Calculations on Na2HCl (space group P4/mmm) with rVV10 yield a bulk modulus of 26 GPa.
Calculations on hexagonal CuCa (space group P63/mmc, No. 194) (same cell size and shape as SrCu) with DFT-PBEsol yield a bulk modulus of 12 GPa.
Calculations on rhombohedral Hg7Se5Te2 (space group R3m, No. 160) with MACE-MPA-0 (machine-learned potential) yield a bulk modulus of 39 GPa.
With HSE06+D3(BJ), we obtain for monoclinic CCl2OS (space group P21/c, No. 14) a bulk modulus of 7 GPa.
Calculations on trigonal Cu2Ni3Pt (space group P-3m1, No. 164) with DFT-PBEsol yield a bulk modulus of 212 GPa.
As measured, SnO2 (P42/mnm) has a bulk modulus of 212.3 GPa (adiabatic). Calculations on SnO2 (space group C2/m) with MACE-MPA-0 (machine-learned potential) yield a bulk modulus of 127 GPa.
Calculations on tetragonal Ni6FeCr (space group P4/mmm, No. 123) with MEAM (force field) yield a bulk modulus of 185 GPa.
Calculations on tetragonal MoTaV4Zr2Ge4 (space group I4mm, No. 107) (same cell size and shape as Zr2Ti4TaMoGe4) with DFT-r2SCAN yield a bulk modulus of 134 GPa.